Computed values

F7KY2 (Cmmm, #65) by r2SCAN+D3(BJ)-ATM => effective mass of electrons 0.61 m_e
Rb2Li2SeTe (P4mm) by DFT-PBEsol => effective mass of electrons 0.24 m_e
CdCu2Se4Si (I-42m, #121) by HLE17 => effective mass of electrons 0.15 m_e
ZnHfO3 (R-3) by r2SCAN+D3(BJ) => effective mass of electrons 0.41 m_e
Ga2Te5 (Cmc21) by r2SCAN+D3(BJ) => effective mass of electrons 0.31 m_e
Li2O4PTl (I-42m, #121) by AM05 => effective mass of electrons 0.72 m_e
CaS2 (I4/mcm) by DFT-PBEsol => effective mass of electrons 0.56 m_e
AlIn2N4Sc (P2/m, #10) by DFT-HSE06 => effective mass of electrons 0.19 m_e
ZrGeO4 (I41md) by DFT-r2SCAN => effective mass of electrons 0.40 m_e
As2CaSi (I-42d, #122) by DFT-r2SCAN => effective mass of electrons 0.46 m_e
CdMg2Se5Zn2 (I-4m2, #119) by MS-PBEl => effective mass of electrons 0.15 m_e
Ba2Bi2Ca3O2 (P-4m2, #115) by DFT-r2SCAN => effective mass of electrons 0.21 m_e
Hg3ZnS4 (R3m) by DFT-HSE06 => effective mass of electrons 0.08 m_e
Ga3Ge4InO14 (R-3m, #166) by r2SCAN+D3(BJ) => effective mass of electrons 0.23 m_e
Ag4I5Li (R-3m, #166) by DFT-PBEsol => effective mass of electrons 0.31 m_e
CuH6IrK2 (P-3m1, #164) by mBJ => effective mass of electrons 0.90 m_e
Ca2KO5Ta (Immm, #71) by DFT-HSE06 => effective mass of electrons 1.13 m_e
Mg5S4Te (I-4m2) by DFT-HSE06 => effective mass of electrons 0.28 m_e
KHI2 (R-3m) by WC => effective mass of electrons 0.49 m_e
Cu2GaScSe4 (I-42m, #121) by DFT-HSE06 => effective mass of electrons 0.72 m_e
C2SiTi (P63mc, #186) by DFT-PBEsol => effective mass of electrons 0.35 m_e
GeMg2N4Sn (Pmn21, #31) by DFT (LDA) => effective mass of electrons 0.18 m_e
BrCl3CsMgRb (I4mm, #107) by DFT-PBEsol => effective mass of electrons 0.38 m_e
Ag2AlGaTe6Zn2 (P1, #1) by DFT (LDA) (remark: doubtful: the gap is so narrow that the bands may be inverted) => effective mass of electrons 0.07 m_e
Cd2HgS5Zn2 (R3m, #160) by DFT-PBEsol => effective mass of electrons 0.10 m_e
AlMg2NbO6 (R3, #146) by HISS (remark: doubtful) => effective mass of electrons 3.26 m_e
Cu2LaS4Y (P-3m1, #164) by DFT-PBEsol => effective mass of electrons 0.79 m_e
Hf2Sn3S10 (P-3m1) by DFT-r2SCAN => effective mass of electrons 0.54 m_e
Cd2Hg2Mg2S5Te (C2, #5) by DFT-PBEsol => effective mass of electrons 0.11 m_e
NaLuRuH6 (F-43m) by DFT-PBEsol => effective mass of electrons 0.62 m_e
Cd2Te3Zn (Cmc21, #36) by DFT-PBEsol => effective mass of electrons 0.07 m_e
AsBi3Te6 (R3m, #160) by r2SCAN-L => effective mass of electrons 0.17 m_e